Simulation summary

## rhombohedral bismuth selenide, As atom occupying a Bi lattice site, Δμi = 0 for all elements, relative to the elemental phases
rev-vdW-DF2 with HSE06 band edges results
remark: not checked against measurements
formation energy with Fermi level in mid gap: 0.64 eV
most stable charge with Fermi level in mid gap: 0.00 e

## additional Br atom in a-Ti42Si8N50, in one cell, at the most stable site, with nearby atoms Ti 2.49, Ti 2.55, Ti 2.71, Ti 2.72, Si 2.75, N 2.78 Å away
r²SCAN results
remark: a most stable site has a host atom moved to another place, and a lower one may have been missed; a learned potential made the glass
vibrational frequency of Br in the fixed host (lowest of three modes): 151 cm⁻¹
vibrational frequency of Br in the fixed host (middle of three modes): 192 cm⁻¹
vibrational frequency of Br in the fixed host (highest of three modes): 227 cm⁻¹

## W in place of one Si atom 3.4 Å below the Si/Ti-terminated TiSi(210) surface, axes b < c < a
rev-vdW-DF2 results
remark: this method missed its lab check on pure metals
substitution energy (W taken from solid W, Si returned to solid Si): 3.08 eV
segregation energy (from the like site 5.0 Å deep, negative if this site is favored): -0.09 eV

## O interstitial near the amorphous ZrO2/amorphous Al2O3 interface, 0.9 Å from interface 1 in a-Al2O3, coordinated by 2 Al and 1 Zr in the +2 charge state and by 3 Al in the -2 charge state
TASK results
remark: one site in one model; shallow levels aren't counted; the defect moves or rebonds away from this site; its depth differs with its charge
stable charge with the Fermi level at the VBM of amorphous ZrO2: 2 e
stable charge with the Fermi level at the CBM of amorphous ZrO2: -2 e